DFT results

AlZn3Y4 (Pmmm, orthorhombic), neutral Y vacancy (VY) (next to 2 Al and 6 Zn), 32-atom cell
functional: r2SCAN meta-GGA
remark: doubtful: the cell, or its vacuum, may be too small for this result
mean outward shift of the defect site's first shell of neighbours: 0.454 Å
largest shift of a host atom: 1.035 Å

In5GaP2As4 (P3m1), neutral In vacancy (site 5 of 5), 48-atom cell
functional: r2SCAN meta-GGA
mean outward shift of the defect site's first shell of neighbours: -0.309 Å
largest shift of a host atom: 0.354 Å

Ni4Pd2PtFe (Pmmm, orthorhombic), neutral antisite Fe on the Ni sublattice (FeNi) (next to 4 Ni, 4 Pd and 4 Pt), 32-atom cell
functional: DFT (PBEsol)
mean outward shift of the defect site's first shell of neighbours: 0.002 Å
largest shift of a host atom: 0.008 Å

Zn4Cd2S3Se3 (P3m1, trigonal), neutral Zn vacancy (VZn) (site 4 of 4), 48-atom cell
functional: r2SCAN meta-GGA
mean outward shift of the defect site's first shell of neighbours: -0.045 Å
largest shift of a host atom: 0.252 Å

CoLa2Ba2Te2O12 (R-3, rhombohedral), neutral Te vacancy (VTe), 38-atom cell
functional: r2SCAN meta-GGA
mean outward shift of the defect site's first shell of neighbours: 0.337 Å
largest shift of a host atom: 0.431 Å

Al4Co2TaTi (Pmm2, orthorhombic), neutral antisite Co on the Ta sublattice (CoTa), 32-atom cell
functional: r2SCAN meta-GGA
mean outward shift of the defect site's first shell of neighbours: -0.060 Å
largest shift of a host atom: 0.165 Å

Cu5Rh (Cmmm, orthorhombic), neutral antisite Rh on the Cu sublattice (RhCu) (site 3 of 3), 36-atom cell
functional: r2SCAN meta-GGA
mean outward shift of the defect site's first shell of neighbours: 0.026 Å
largest shift of a host atom: 0.061 Å

Ta2Mo2Se7Te (Pm), neutral Se-on-Mo antisite (next to 6 Se), 24-atom cell
functional: r²SCAN+rVV10
mean outward shift of the defect site's first shell of neighbours: 0.146 Å
largest shift of a host atom: 0.301 Å

IrRuMgGe (F-43m, cubic), neutral antisite Ir on the Ru sublattice (IrRu), 32-atom cell
functional: r2SCAN meta-GGA
mean outward shift of the defect site's first shell of neighbours: 0.023 Å
largest shift of a host atom: 0.037 Å

InAu (P2_1/m, monoclinic), neutral In vacancy (VIn), 24-atom cell
functional: r2SCAN meta-GGA
mean outward shift of the defect site's first shell of neighbours: 0.077 Å
largest shift of a host atom: 0.186 Å

Mg5Rh4In (P4/mmm), neutral Mg vacancy (site 1 of 3), 40-atom cell
functional: r2SCAN meta-GGA
mean outward shift of the defect site's first shell of neighbours: -0.078 Å
largest shift of a host atom: 0.135 Å

AlPtTa (F-43m, cubic), neutral antisite Al on the Pt sublattice (AlPt), 24-atom cell
functional: r2SCAN meta-GGA
mean outward shift of the defect site's first shell of neighbours: 0.028 Å
largest shift of a host atom: 0.051 Å

ordered CdS0.625Se0.125Te0.25 (Pmm2, orthorhombic), neutral Cd vacancy (VCd) (site 1 of 6), 32-atom cell
functional: r2SCAN meta-GGA
mean outward shift of the defect site's first shell of neighbours: -0.199 Å
largest shift of a host atom: 0.304 Å

Mo3S3Br (R-3), neutral Mo-on-Br antisite, 28-atom cell
functional: r2SCAN meta-GGA
mean outward shift of the defect site's first shell of neighbours: -0.025 Å
largest shift of a host atom: 0.119 Å

MnCrNb2 (P4/mmm, tetragonal), neutral Nb vacancy (VNb), 32-atom cell
functional: r2SCAN meta-GGA
mean outward shift of the defect site's first shell of neighbours: 0.031 Å
largest shift of a host atom: 0.075 Å

Rh2Mo (Cmcm, orthorhombic), neutral Rh vacancy (VRh) (next to 6 Mo and 6 Rh), 36-atom cell
functional: r2SCAN meta-GGA
mean outward shift of the defect site's first shell of neighbours: -0.031 Å
largest shift of a host atom: 0.113 Å

Nb2Mn3Ge (R-3m), neutral Mn vacancy, 24-atom cell
functional: r2SCAN meta-GGA
mean outward shift of the defect site's first shell of neighbours: -0.079 Å
largest shift of a host atom: 0.115 Å

MoVF6 (R-3, rhombohedral), neutral antisite Mo on the vanadium sublattice (Mo_V), 32-atom cell
functional: HSE06 hybrid DFT
mean outward shift of the defect site's first shell of neighbours: 0.101 Å
largest shift of a host atom: 0.162 Å

HfNb2VN4 (P3m1), neutral N vacancy (next to 3 Hf, 1 N and 3 V), 32-atom cell
functional: r2SCAN meta-GGA
mean outward shift of the defect site's first shell of neighbours: -0.005 Å
largest shift of a host atom: 0.123 Å

AlGa2LaMg (I-4m2, tetragonal), neutral Mg vacancy (VMg), 25-atom cell
functional: r2SCAN meta-GGA
mean outward shift of the defect site's first shell of neighbours: -0.320 Å
largest shift of a host atom: 0.324 Å

InGa4P4Sb (Imm2), neutral Ga-on-P antisite (next to 4 Ga), 30-atom cell
functional: r2SCAN meta-GGA
mean outward shift of the defect site's first shell of neighbours: 0.024 Å
largest shift of a host atom: 0.106 Å

ordered SnS1.5Se0.25Te0.25 (Cm, monoclinic), neutral antisite Se on the S sublattice (SeS) (site 1 of 4), 24-atom cell
functional: HSE06 hybrid DFT
mean outward shift of the defect site's first shell of neighbours: 0.013 Å
largest shift of a host atom: 0.017 Å

RhYGe (Pnma, orthorhombic), neutral antisite Ge on the Rh sublattice (GeRh), 24-atom cell
functional: r2SCAN meta-GGA
mean outward shift of the defect site's first shell of neighbours: 0.024 Å
largest shift of a host atom: 0.324 Å

Ti3Sc (P6_3/mmc, hexagonal), neutral Sc vacancy (VSc), 24-atom cell
functional: r2SCAN meta-GGA
mean outward shift of the defect site's first shell of neighbours: -0.039 Å
largest shift of a host atom: 0.089 Å

AlSr3O4H (I4/mcm, tetragonal), neutral Al vacancy (VAl), 36-atom cell
functional: r2SCAN meta-GGA
mean outward shift of the defect site's first shell of neighbours: 0.096 Å
largest shift of a host atom: 0.107 Å

WNbTa2Si8 (P2/m, monoclinic), neutral antisite Nb on the Ta sublattice (NbTa) (site 2 of 2), 24-atom cell
functional: r2SCAN meta-GGA
mean outward shift of the defect site's first shell of neighbours: 0.000 Å
largest shift of a host atom: 0.002 Å

TlKCl2 (P4/mmm, tetragonal), neutral Cl vacancy (VCl), 32-atom cell
functional: r2SCAN meta-GGA
mean outward shift of the defect site's first shell of neighbours: 0.053 Å
largest shift of a host atom: 0.147 Å

Nb3TiZr3N8 (R-3m, rhombohedral), neutral N vacancy (VN) (6-fold site), 30-atom cell
functional: r2SCAN meta-GGA
mean outward shift of the defect site's first shell of neighbours: 0.013 Å
largest shift of a host atom: 0.115 Å

Au3Cu5Sn8 (P3m1), neutral Cu vacancy (site 4 of 5), 48-atom cell
functional: r2SCAN meta-GGA
mean outward shift of the defect site's first shell of neighbours: -0.072 Å
largest shift of a host atom: 0.105 Å

Sn3InCuAu (P3m1, trigonal), neutral Au vacancy (VAu) (next to 1 Au, 1 In and 6 Sn), 36-atom cell
functional: r2SCAN meta-GGA
mean outward shift of the defect site's first shell of neighbours: -0.213 Å
largest shift of a host atom: 0.362 Å

SnMnSr (P4/nmm, tetragonal), neutral Sr vacancy (VSr), 24-atom cell
functional: r2SCAN meta-GGA
mean outward shift of the defect site's first shell of neighbours: -0.049 Å
largest shift of a host atom: 0.151 Å

Cu2AsO4 (I4_1/amd, tetragonal), neutral Cu vacancy (VCu), 28-atom cell
functional: r2SCAN meta-GGA
mean outward shift of the defect site's first shell of neighbours: 0.097 Å
largest shift of a host atom: 0.130 Å